First-principles data

According to binary-encounter-Bethe (BEB) theory on Hartree-Fock orbitals with an ωB97M-V threshold, gaseous MgCp(SMe) (name: (cyclopentadienyl)(methanethiolato)magnesium) (remark: not checked against measurements) has a kiz (Maxwellian, Te = 2 eV) of 1.1e-15 m³/s, a kiz (Maxwellian, Te = 3 eV) of 7.1e-15 m³/s, a kiz (Maxwellian, Te = 5 eV) of 3.7e-14 m³/s and a kiz (Maxwellian, Te = 10 eV) of 1.6e-13 m³/s.
At the binary-encounter-Bethe (BEB) theory on Hartree-Fock orbitals with an ωB97M-V threshold level, gaseous B(CH2Ph)Cl2 (name: (benzyl)dichloroborane) (remark: not checked against measurements) shows a kiz (Maxwellian, Te = 2 eV) of 5.9e-16 m³/s, a kiz (Maxwellian, Te = 3 eV) of 4.5e-15 m³/s, a kiz (Maxwellian, Te = 5 eV) of 2.8e-14 m³/s and a kiz (Maxwellian, Te = 10 eV) of 1.5e-13 m³/s.
According to binary-encounter-Bethe (BEB) theory on Hartree-Fock orbitals with an ωB97M-V threshold, gaseous SnH3(tBu) (name: (tert-butyl)trihydridotin) (remark: not checked against measurements) has a kiz (Maxwellian, Te = 2 eV) of 3.9e-16 m³/s, a kiz (Maxwellian, Te = 3 eV) of 3.2e-15 m³/s, a kiz (Maxwellian, Te = 5 eV) of 2.1e-14 m³/s and a kiz (Maxwellian, Te = 10 eV) of 1.1e-13 m³/s.
At the binary-encounter-Bethe (BEB) theory on Hartree-Fock orbitals with an ωB97M-V threshold level, gaseous SnMe(OH)3 (name: trihydroxo(methyl)tin) (remark: not checked against measurements) shows a kiz (Maxwellian, Te = 2 eV) of 1.1e-16 m³/s, a kiz (Maxwellian, Te = 3 eV) of 1.2e-15 m³/s, a kiz (Maxwellian, Te = 5 eV) of 1e-14 m³/s and a kiz (Maxwellian, Te = 10 eV) of 6.3e-14 m³/s.
According to binary-encounter-Bethe (BEB) theory on Hartree-Fock orbitals with an ωB97M-V threshold, gaseous TiF4(PH3) (name: tetrafluoro(phosphine)titanium) (remark: not checked against measurements; Hartree-Fock's electronic state may differ from DFT's) has a kiz (Maxwellian, Te = 2 eV) of 6.7e-17 m³/s, a kiz (Maxwellian, Te = 3 eV) of 7.5e-16 m³/s, a kiz (Maxwellian, Te = 5 eV) of 6.9e-15 m³/s and a kiz (Maxwellian, Te = 10 eV) of 4.9e-14 m³/s.
At the binary-encounter-Bethe (BEB) theory on Hartree-Fock orbitals with an ωB97M-V threshold level, gaseous Ni(CO)3(SMe2) (name: tricarbonyl(dimethyl sulfide)nickel) (remark: not checked against measurements; its ionization threshold is unsure; Hartree-Fock's electronic state may differ from DFT's) shows a kiz (Maxwellian, Te = 2 eV) of 4.4e-16 m³/s, a kiz (Maxwellian, Te = 3 eV) of 2.9e-15 m³/s, a kiz (Maxwellian, Te = 5 eV) of 1.8e-14 m³/s and a kiz (Maxwellian, Te = 10 eV) of 1e-13 m³/s.
According to binary-encounter-Bethe (BEB) theory on Hartree-Fock orbitals with an ωB97M-V threshold, gaseous TeO3 (name: tellurium trioxide) (remark: not checked against measurements) has a kiz (Maxwellian, Te = 2 eV) of 5.3e-17 m³/s, a kiz (Maxwellian, Te = 3 eV) of 6.6e-16 m³/s, a kiz (Maxwellian, Te = 5 eV) of 5.9e-15 m³/s and a kiz (Maxwellian, Te = 10 eV) of 3.9e-14 m³/s.
According to binary-encounter-Bethe (BEB) theory on Hartree-Fock orbitals with an ωB97M-V threshold, gaseous Zn(NCO) (name: (isocyanato)zinc) (remark: not checked against measurements) has a kiz (Maxwellian, Te = 2 eV) of 2.1e-16 m³/s, a kiz (Maxwellian, Te = 3 eV) of 1.5e-15 m³/s, a kiz (Maxwellian, Te = 5 eV) of 9.1e-15 m³/s and a kiz (Maxwellian, Te = 10 eV) of 4.6e-14 m³/s.
At the binary-encounter-Bethe (BEB) theory on Hartree-Fock orbitals with an ωB97M-V threshold level, gaseous Ti(NH2)2(NMe2)2 (name: diamidobis(dimethylamido)titanium) (remark: not checked against measurements; Hartree-Fock's electronic state may differ from DFT's) shows a kiz (Maxwellian, Te = 2 eV) of 8.4e-16 m³/s, a kiz (Maxwellian, Te = 3 eV) of 5.6e-15 m³/s, a kiz (Maxwellian, Te = 5 eV) of 3.3e-14 m³/s and a kiz (Maxwellian, Te = 10 eV) of 1.7e-13 m³/s.
According to binary-encounter-Bethe (BEB) theory on Hartree-Fock orbitals with an ωB97M-V threshold, gaseous WHF5 (name: pentafluorohydridotungsten) (remark: not checked against measurements; Hartree-Fock's electronic state may differ from DFT's) has a kiz (Maxwellian, Te = 2 eV) of 1.7e-17 m³/s, a kiz (Maxwellian, Te = 3 eV) of 2.6e-16 m³/s, a kiz (Maxwellian, Te = 5 eV) of 3.2e-15 m³/s and a kiz (Maxwellian, Te = 10 eV) of 2.9e-14 m³/s.
At the binary-encounter-Bethe (BEB) theory on Hartree-Fock orbitals with an ωB97M-V threshold level, gaseous Y(MeCp) (name: (methylcyclopentadienyl)yttrium) (remark: not checked against measurements; Hartree-Fock's electronic state may differ from DFT's; a ground state's spin is unsure) shows a kiz (Maxwellian, Te = 2 eV) of 5.8e-15 m³/s, a kiz (Maxwellian, Te = 3 eV) of 2e-14 m³/s, a kiz (Maxwellian, Te = 5 eV) of 6.5e-14 m³/s and a kiz (Maxwellian, Te = 10 eV) of 2e-13 m³/s.
According to binary-encounter-Bethe (BEB) theory on Hartree-Fock orbitals with an ωB97M-V threshold, gaseous Re(O)Me (name: methyloxorhenium) (remark: not checked against measurements; Hartree-Fock's electronic state may differ from DFT's) has a kiz (Maxwellian, Te = 2 eV) of 3.3e-16 m³/s, a kiz (Maxwellian, Te = 3 eV) of 2.3e-15 m³/s, a kiz (Maxwellian, Te = 5 eV) of 1.4e-14 m³/s and a kiz (Maxwellian, Te = 10 eV) of 6.7e-14 m³/s.